Simulation summary

crystal; symmetry; system; theory; remark; surface energy per unit area [J/m^2]; expt.
(11-20)-oriented VGaC2 surface; P63mc; 6.6 Å slab; revPBE; doubtful: it includes the strain energy of another functional's geometry; 1.63; -
stishovite (SiO2); P42/mnm; (001) slab, 12.1 Å slab; DFT (r2SCAN); -; 2.94; SiO2 (phase not stated): mean surface energy = 0.307 J/m² (silica)
(010)-oriented Sb4Se3Te3 surface; C2/m; 8.3 Å slab; DFT-PBEsol; -; 0.36; -
(111)-oriented Al surface; -; 18.7 Å slab; EAM (force field); -; 0.87; Al (Fm-3m): mean surface energy = 0.98 J/m² (crystal-vapor)
(100)-oriented Hf4CN surface; Cmmm; 7.5 Å slab; SevenNet-l3i5 (machine-learned potential); -; 1.42; -
(010)-oriented BaPSe3 surface; P21/c; 8.1 Å slab; DFT-PBEsol; doubtful: it includes the strain energy of another functional's geometry; 0.42; -
rock-salt YN; Fm-3m; (110) surface, 5.1 Å film; DFT (r2SCAN); -; 2.78; -
(0001)-oriented GaInO3 surface; R-3; 9.4 Å slab; DFT-PBE; doubtful: it includes the strain energy of another functional's geometry; 1.11; -
(010)-oriented NbBiO4 surface; P2/c; 17.2 Å slab; DFT-PBE; -; 0.38; -
NiCuAl; P3m1; (11-20) surface, 8.0 Å film; DFT-PBEsol; -; 1.81; -
(100)-oriented CdRb2Cl4 surface; I4/mmm; 5.2 Å slab; DFT (r2SCAN); doubtful: it includes the strain energy of another functional's geometry; 0.16; -
Cd2ZnSSe2; Cm; (010) surface, 4.2 Å film; DFT-PBE; -; 0.23; -
VO2(R); -; (100) slab, 6.8 Å slab; MACE-MPA-0 (machine-learned potential); -; 0.83; -
PbAl2HfO6; P-3m1; (11-20) surface, 3.5 Å film; DFT-PBE; -; 0.28; -
(11-20)-oriented LuNaS2 surface; R-3m; 7.7 Å slab; DFT (r2SCAN); -; 0.93; -
W2MoSi6; C222; (001) surface, 6.6 Å film; DFT-PBEsol; -; 2.34; -